## uranium sesquinitride(0001) slab [P-3m1, #164], thickness t = 17.0 Å
DFT (r2SCAN) results
mean density of states in a window of roughly ±0.2 eV centred on E_F: 0.632 states/eV per atom
spin polarization ratio near the Fermi energy: 100 %
maximum local spin moment: 1.283 Bohr magnetons

## InGa4As3Sb2 [R3m]
PET-OMAD-S (machine-learned potential) results
atomic volume: 26.1 A^3/atom

## SrMg5 [P4/mmm], neutral Mg vacancy (site 2 of 3), 54-atom cell
DFT (PBEsol) results
mean density of states in a window of roughly ±0.4 eV centred on E_F: 0.514 states/eV per atom

## Ga2AlNAs2 [Cm], (010) surface, 3.7 Å film
hybrid DFT (HSE06) results
calculated lowest direct bandgap: 3.108 eV

## HfN [P63/mmc], C substituting for N, 1 in 24
MACE-MPA-0 (machine-learned potential) results
energy of substitution: 1.50 eV

## ZrNi5B2 [Immm], (100) surface, 8.4 Å film
r2SCAN+rVV10 results
work function Φ: 4.51 eV

## Ti2RuPt5 [Pbam, #55], neutral Pt-site vacancy (site 3 of 3), 32 atoms per supercell
DFT (r2SCAN) results
mean density of states in a window of roughly ±0.4 eV centred on E_F: 0.523 states/eV per atom

## CaZnO2 [P3_121, #152]
HISS results
calculated band gap: 4.86 eV

## Na3VBr6(100) slab [C2, #5], thickness t = 10.1 Å
DFT (r2SCAN) results
remark: doubtful: the cells may differ in a second way, such as a distortion that only some of them made, so their differences needn't come from the stated change
film thickness t from the outermost nuclear positions: 11.23 Å

## Sr2TiTaO6 [Fm-3m], neutral N interstitial, 30-atom cell
DFT (r2SCAN) results
greatest distance moved by any host atom: 0.325 Å

## Hf4Ni3P8 [P-4m2, #115]
optB88-vdW results
mean density of states in a window of roughly ±0.4 eV centred on E_F: 0.409 states/eV per atom

## La6IrO12 [R-3, #148], neutral O-site vacancy (next to 4 La), 38 atoms per supercell
HISS results
calculated energy separation between the highest filled and lowest empty states: 2.662 eV
total spin moment per cell: 4 Bohr magnetons
maximum local spin moment: 1.171 Bohr magnetons

## ThCl4 [I41/a], (101) surface, 11.5 Å film
HISS+SOC results
calculated band gap: 6.20 eV

## Cu12AlAg3 [Immm]
PET-OMAD-S (machine-learned potential) results
remark: doubtful
mixing enthalpy with respect to Immm Cu3Al and Immm Cu3Ag: 4.185 meV/atom

## HfPt4S2Se8 [P-3m1, #164], neutral Li interstitial, 45 atoms per supercell
AK13 results
calculated largest E_g near the Fermi energy: 0.388 eV
calculated energy separation between the highest filled and lowest empty states: 0.000 eV

## BaMg7Al5 [Cm, #8], neutral interstitial Al, vs. pure elements, 26 atoms/cell
PET-OMAD-S (machine-learned potential) results
formation energy E_f: 1.25 eV